gaseous Mo(CO)2(N2), name: dicarbonyl(dinitrogen)molybdenum | r²SCAN-D4//ωB97X-D3(BJ) (remark: not checked against measurements) | electron affinity at the fixed neutral geometry 1.26 eV | adiabatic electron affinity (EA_a) 1.33 eV | anion vertical electron detachment energy (VEDE) 1.32 eV
isolated neutral S–Rb atom pair, ΔE = E$_{pair}$ − ΣE_atom, lowest electronic state identified | scalar-relativistic Hartree-Fock (remark: not checked against measurements) | V(r = 0.5 Å) 1184.6 eV | V(r = 0.6 Å) 669.2 eV | V(r = 0.7 Å) 415.0 eV | V(r = 0.8 Å) 275.1 eV | V(r = 0.9 Å) 187.1 eV | V(r = 1 Å) 126.9 eV
single Rh adatom on Rh(111) with a 3:1 Rh:Ag mixed surface layer | DFT-PBEsol (remark: functionals disagree on its spin; the added element's arrangement is assumed) | distance to the closest Rh atom at the transition state for the easiest surface hop 2.30 Å | saddle-point height over the outermost atom of the clean surface, lowest-energy hopping path 1.66 Å | net Bader charge at the saddle point of the lowest-energy hopping path 0.02 e | size of the adatom's Hirshfeld spin moment at the activated state of the easiest hop 0.54 Bohr magnetons
CH$_{3}$CH$_{2}$CHC adsorbed on the Pt(111) surface | rev-vdW-DF2 (remark: this method missed its lab check) | energy of formation from CH$_{4}$(g) and H$_{2}$(g) 2.48 eV
an O vacancy near the interface of amorphous HfO2 on amorphous InGaZn4O7, 2.9 Å into the amorphous InGaZn4O7 from interface 2, total charge +2, reaction: H in the O vacancy + H on a nearby anion → the vacancy + H2 | DFT-HSE06 (remark: one path at one site in one model; the reactants have a lower arrangement; not checked against measurements) | forward barrier height 0.83 eV | ΔE$_{rxn}$ 0.74 eV
isolated neutral W–Pb atom pair, pair potential normalized to the Coulomb repulsion of the bare nuclei, lowest electronic state obtained | scalar-relativistic r²SCAN (remark: not checked against measurements; lacks spin-orbit coupling, which matters here) | screening function at an interatomic distance of 1.2 Å 0.00202 | screening function at an interatomic distance of 1.3 Å 0.00145 | screening function at an interatomic distance of 1.4 Å 0.00104 | screening function at an interatomic distance of 1.5 Å 0.000735 | screening function at an interatomic distance of 1.6 Å 0.000512 | screening function at an interatomic distance of 1.8 Å 0.000228
gaseous Nb((CH3)3CN)(N(CH3)2)3 | PBE0-D3(BJ) | μ$_{D}$ 1.03 D | energy of the highest occupied molecular orbital (HOMO) -5.81 eV | computed frontier orbital energy gap 5.37 eV | zero-point energy 974.4 kJ mol⁻¹ | S°(298 K) 654 J/(mol K)
gaseous (tert-butylimido)tris(diethylamido)tantalum (Ta(NtBu)(NEt2)3), C atom (bonded to 3 H and C; C-C 1.53 Å; one of 3 alike), gas phase, single molecule | PBEsol ΔSCF on r²SCAN+rVV10 geometries (remark: its lab check passed, but lacked some of these elements) | carbon 1s ionisation energy referred to the vacuum level and calibrated against one measured line 289.73 eV | carbon 1s core-electron binding energy shift (ΔCEBE) from C bonded to 4 H in gaseous CH$_{4}$ -1.11 eV